First-principles data

[r2SCAN] L21 Ni₂ScAl (remark: not checked against measurements): percentage Sc s character of the projected density of states at the Fermi level = 1 %, Sc p-orbital share of the PDOS at E_F = 1 %, Sc d-state weight in the summed PDOS at E_F = 20 %, percentage Al s character of the projected density of states at the Fermi level = 2 %, Al p-orbital share of the PDOS at E_F = 19 %, percentage Ni s character of the projected density of states at the Fermi level = 4 %
[PBEsol ΔSCF on r²SCAN+rVV10 geometries] AlN(0001) with three NH₂ and one NH₃ per four outermost Al atoms, one on each, surface N atom (bonded to 2 H and Al, and to Zr of the adsorbate; accepting an H bond from N, donating an H bond to Cl, donating an H bond to N; level with the adsorbate-free surface's top heavy atom; one of 3 alike) beside intact adsorbed ZrCl4, adsorption density 1.00 nm⁻² (remark: its lab check passed, but had no case like this; the slab has an unscreened polarization field; the slab's own field lowers the top's lines by roughly 0.55 eV against the substrate's): N 1s binding energy (referenced to the vacuum level of the adsorbate-free surface, calibrated to one measured line) = 401.52 eV, N 1s core-level shift with respect to the substrate line = 0.68 eV
[CCSD(T)//ωB97X-D3(BJ)] fragmentation of gaseous In(AsH₃) into In⁻ and AsH₃ upon electron attachment (remark: not checked against measurements; an atom's spin-orbit lowering may be too small): thermodynamic threshold energy at 0 K = -0.32 eV
[LAK on r²SCAN geometries] non-crystalline In-Zn oxide of metal composition In:Zn = 1:2, O atom (neighbours Zn at 2.04 Å (which has 4 O), In at 2.13 Å (4 O), In at 2.22 Å (6 O), In at 2.31 Å (6 O); 2.98 Å from the defect) at an O vacancy (charge +1; the missing O was bonded to 4 In; nearest metals In at 1.9 Å, In at 2.1 Å, In at 2.5 Å, Zn at 2.9 Å and In at 2.9 Å) (remark: a learned potential made the glass; it may ionize in a larger cell; this form is never the stable one in HSE06): integrated s spin density within the atom's PAW sphere = 0.007 electrons, spin-up minus spin-down p occupancy of the atom's PAW sphere = 0.071 electrons
[LDA] polar Pca2₁ Hf₀.₅Zr₀.₅O₂ with cation-site Al and anion-site F fractions of 12.5% and 6.25% respectively, zero stress, single Hf₁₄Zr₁₄Al₄O₆₀F₄ SQS, single domain, axis 1 ∥ long axis, axis 3 ∥ P (fluorite reference) (remark: not checked against measurements; a more distorted form of the stress-free polar phase is lower): elastic tensor component C11 = 327 GPa, elastic tensor component C22 = 376 GPa, elastic tensor component C33 = 380 GPa, elastic tensor component C23 = 131 GPa, elastic tensor component C13 = 99 GPa, elastic tensor component C12 = 132 GPa
[HSE06] beta-Ga₂O₃ (No. 12), magnesium-carbon pair (Mg_Ga–C_O), global-minimum configuration found for each charge state (remark: the supercell may bias an open shell's anisotropy; not checked against measurements): lowest principal elastic dipole moment at charge 0 (positive sign: defect expands the lattice) = -0.4 eV, P_2 (q = 0), elastic dipole tensor eigenvalue with P_1 ≤ P_2 ≤ P_3 (positive for expansion) = 10.4 eV, largest principal value of the elastic dipole tensor in charge state 0 (positive for lattice expansion) = 13.4 eV
[RPBE on rescaled r²SCAN geometries] Al (Fm-3m), free-standing 1.47 nm diameter [110] nanowire, 30 atoms per repeat, 300 K, current along the wire (remark: not checked against measurements): Sharvin conductance at a Fermi-level offset of -0.2 eV = 34.0 G₀, Sharvin conductance at a Fermi-level offset of -0.1 eV = 26.7 G₀, Sharvin conductance at a Fermi-level offset of +0.1 eV = 23.6 G₀, Sharvin conductance at a Fermi-level offset of +0.2 eV = 26.8 G₀
[HSE06 (relaxed in HSE06)] F_i in a-In-Zn-O (In:Zn = 5:1), fluoride site at q = -1, bond lengths F–Zn 1.94 Å and F–In 2.15 Å, E_F at the CBM, referenced to ½F₂ (remark: a learned potential made the glass; not checked against measurements; one site in one model): E_form, charge state -1 = -2.81 eV
[rev-vdW-DF2] reaction Co(Cp)* + H* → Co* + CpH* on Si-terminated CoSi2(111) (remark: this method puts whole depositions too far uphill): reaction energy for separately adsorbed reactants and products = 0.98 eV
[rev-vdW-DF2] Ge_Ti in Al₃Ti(110) (Al-terminated, site depth 4.0 Å), optimized geometry has Ge off its nominal site (remark: this method missed its lab check on pure metals): reaction energy ΔE for host + Ge(s) → Ge-substituted host + Ti(s) = 1.93 eV
[HISS] β-Si₃N₄, antimony substitutional on silicon (Sb_Si), N↑ − N↓ equivalent to 1 μB at q = 0 and 0 μB at q = -1, higher-lying local minimum at q = 0 (remark: it has rearranged away from the named sites; one charge is never the lowest (negative U); such values missed their lab check): vertical emission energy for recombination of a conduction band electron with the defect in charge state 0 = 3.32 eV, E_opt (vertical), electron photoionization to the conduction band from charge -1 = 5.35 eV, vertical PL energy, valence band hole captured by the defect at q = -1 = 1.27 eV, vertical photoionisation energy for hole release from charge state 0 = 3.31 eV
[ωB97M-V//r²SCAN+rVV10] bare monoclinic ZrO2(-111), reaction Zr(HCOO)3* + HCOOH(g) → Zr(HCOO)4* + H* (on O) at a top Zr atom (originally bonded to 6 O), 1.33 nm² cell (remark: not checked against measurements; a state may be metastable): reaction energy of the ligand's uptake = -1.10 eV
[r²SCAN+rVV10] clean Mo(110), inhibitor layer of acetic acid (bound by AcOH → C2H3O* + O* + ½ H2), A = 1.54 nm² per cell (remark: this method missed its lab check on layers' densities and losses; the first product reacted further): differential reaction energy per molecule between coverages of 0 and 0.7 nm⁻² = -3.98 eV, differential reaction energy per molecule between coverages of 0.7 and 1.3 nm⁻² = -4.00 eV, differential reaction energy per molecule between coverages of 1.3 and 2 nm⁻² = -3.92 eV, differential reaction energy per molecule between coverages of 2 and 2.6 nm⁻² = -3.42 eV, differential reaction energy per molecule between coverages of 2.6 and 3.3 nm⁻² = -3.02 eV, differential reaction energy per molecule between coverages of 3.3 and 3.9 nm⁻² = -2.75 eV
[r²SCAN+rVV10] NH₃ on GaN(0001) where each top Ga atom carries either OH (three in four) or H₂O (one in four), coverage 0.95 per nm², reacted: NH4 (with H from the surface, unbound) (remark: not checked against measurements; the slab has an unscreened polarization field; the surface is metastable, as it has a lower form; other products may be lower): ΔE_ads, reactive, from the gas phase (exothermic < 0) = -0.98 eV
[RPBE on rescaled r²SCAN geometries] Ir (Fm-3m), F trapped at a vacancy, vacancies in equilibrium, under 1 bar each of HF and H2, if no compound forms (remark: not checked against measurements): base-10 logarithm of the solid solubility of fluorine at 100 °C in atoms per matrix atom = -66.1, base-10 logarithm of the solid solubility of fluorine at 400 °C in atoms per matrix atom = -38.0, base-10 logarithm of the solid solubility of fluorine at 800 °C in atoms per matrix atom = -24.9
[rev-vdW-DF2] cyclo[C(CC)CCHCHCHCH]* + O* → cyclo[C(CC)CCCHCHCH]* + OH* on Ru(101̄5) (remark: this method missed its lab check): E_TS − E_IS, with the reactants adsorbed separately as the initial state = 1.79 eV
[LAK on r²SCAN geometries] low-density amorphous structure of InGaZnO₄ at 5.53 grams per cubic centimetre, Ga atom (bonded to 5 O at 1.84 to 2.26 Å), pristine structure from quench run 8 (remark: such values missed their lab check; a learned potential made the glass): C_Q (e²qQ/h) of ⁷¹Ga = -14.4 MHz
[r2SCAN] Au (No. 225), freestanding [100]-oriented nanowire, 1.07 nm in diameter,, periodic cell of 21 atoms, current parallel to the wire at 300 K, weighted by atomic-sphere projections: fraction of the ballistic conductance carried by undercoordinated atoms = 78.0 %
[PBEsol ΔSCF on r²SCAN+rVV10 geometries] bare Cu(111), C atom (bonded to 3 H and Si; one of 3 alike) of intact adsorbed SiHMe3, coverage 1.14 per nm² (remark: its lab check passed, but had no case like this; the hole is probably overscreened in this small cell): Fermi-referenced C 1s XPS binding energy calibrated to a single measured peak = 284.55 eV
[r²SCAN+rVV10//rev-vdW-DF2] SiH₃ on Si-terminated C54-TiSi₂(111) (remark: the same calculation in rev-vdW-DF2 missed its lab check): reaction energy of formation from gaseous SiH₄ and gaseous H₂ = -0.43 eV
[DLPNO-CCSD(T)/CBS//B3LYP-D4 plus ωB97M-V/SMD solvation] wet-etch step in which HF and H₃O⁺ in water jointly break the Si-O bond of the SiO₂ cluster model Si(OSiH₃)₃-OH, associative alternative to the most favorable pathway found, 1 M etchant as a preformed complex, 3 added explicit waters (remark: this method missed its lab check): Gibbs energy of activation at 25 °C taken as the largest increase from the reactants or any preceding minimum = 86.5 kJ mol⁻¹
[LDA on r²SCAN geometries] Si (P63/mmc), slip by 1/3[-12-10] on (10-10), between atomic planes 1.11 Å apart, between its closer planes (remark: not checked against measurements): unstable SFE with out-of-plane relaxation only = 2205 mJ/m²
[r²SCAN-D4//ωB97X-D3(BJ)] BBr₂(CO) + Br channel of gas-phase BBr₃(CO) dissociation (remark: not checked against measurements): bond dissociation energy at 0 K = 2.60 eV
[CCSD(T)//ωB97X-D3(BJ)] electron-induced dipolar dissociation of gaseous MoCl₂Br₂ into Cl⁻ and MoClBr₂⁺ (remark: not checked against measurements; some of this molecule's thresholds have a large triples correction): thermodynamic threshold energy at 0 K = 8.60 eV